Computed values

At the r²SCAN level, Hf2O8SiZr (I-4m2) (-1.5% equibiaxial strain in (001)) shows an average electron effective mass of 0.60 m0. According to GGA-PBE, SnGeO4 (P21/c) (+3% biaxial strain in the (001) plane) has an average electron effective mass of 0.17 m0. According to GGA-PBEsol, rhombohedral GeI3Rb (remark: doubtful: the gap is so narrow that the bands may be inverted) has an average electron effective mass of 0.14 m0. According to GFN1-xTB (tight binding), GeO8Ti3 (Cmmm) (+1.2% equibiaxial strain in (010)) (remark: doubtful) has an average electron effective mass of 1.66 m0. At the GLLB-SC level, Na2SiO3 (Cmc21) (+1.2% biaxial strain in the (010) plane) shows an average electron effective mass of 0.55 m0. According to vdW-DF-cx, a 2D slab of MoSSe has an average electron effective mass of 0.55 m0. According to GGA-PBEsol, columbite MgNb2O6 (shear strain of +1.5% between the [100] and [010] directions) (remark: doubtful) has an average electron effective mass of 3.31 m0. According to GLLB-SC, Ge4SSe3 (Pm) (+1% strain applied along the [001] axis) has an average electron effective mass of 0.27 m0. According to rev-vdW-DF2, SnPtS4 (P2/m) (on the lattice of TiPtS4) (remark: doubtful) has an average electron effective mass of 0.70 m0. At the r²SCAN+rVV10 level, Hf3O8Zr (P-1) shows an average electron effective mass of 1.08 m0. At the GGA-PBEsol level, O5SbTa (I4mm) shows an average electron effective mass of 0.98 m0. At the GGA-PBE level, cubic BaO3Ti (Pm-3m) (-4.5% equibiaxial strain in (001), other strain components zero) shows an average electron effective mass of 0.55 m0. As measured, unstrained BaO3Ti (phase not stated) has an electron mass of 10 m_e (smallest effective mass, slightly oxygen-deficient). At the vdW-DF-cx level, GeSiC2 (P-6m2) (+0.5% uniaxial strain along [0001]) shows an average electron effective mass of 0.39 m0. According to GGA-PBE, PbAl2HfO6 (R32) has an average electron effective mass of 0.89 m0. According to rev-vdW-DF2, MoSeTe (P-6m2) has an average electron effective mass of 0.71 m0. At the MS2 level, CO4Si (P321) shows an average electron effective mass of 0.60 m0. According to GLLB-SC, Cs2PbSe3 (C2/m) (P = 6 GPa) has an average electron effective mass of 0.51 m0. At the GGA-PBEsol level, GeO4Zr (P-4m2) shows an average electron effective mass of 0.26 m0. At the GGA-PBE level, aktashite (As4Cu6Hg3S12) ([0001] axis strained by +1.5%, remaining dimensions unchanged) (remark: doubtful: the gap is so narrow that the bands may be inverted) shows an average electron effective mass of 0.07 m0. At the r²SCAN level, CdI2-type HfSe2 shows an average electron effective mass of 0.49 m0. At the RPBE level, BaCaTi2O6 (P4/mmm) shows an average electron effective mass of 0.59 m0. At the r²SCAN level, Hf2O7SSi2 (Cm) shows an average electron effective mass of 1.59 m0. At the r²SCAN level, MgSiAs2O8 (Amm2) shows an average electron effective mass of 0.41 m0. According to GGA-PBE, LaNbO6Pb2 (Pmm2) (-2% strain applied along the [001] axis) has an average electron effective mass of 0.41 m0.